Calculated properties

When Heusler Fe2SnTi is calculated with LDA, the density of states N(E) averaged over approximately EF ± 0.2 eV is 0.290 states/eV per atom and the average band velocity magnitude at EF is 1.578 10⁵ m/s.
When BiMnRu2 [Fm-3m, #225] (lattice parameters set to MnRu2Sb values) is calculated with PBEsol, the density of states N(E) averaged over approximately EF ± 0.2 eV is 0.700 states/eV per atom, the average band velocity magnitude at EF is 2.817 10⁵ m/s, the spin polarisation in the vicinity of the Fermi level is 93.05 % and the largest atomic spin magnetic moment is 3.473 μ_B.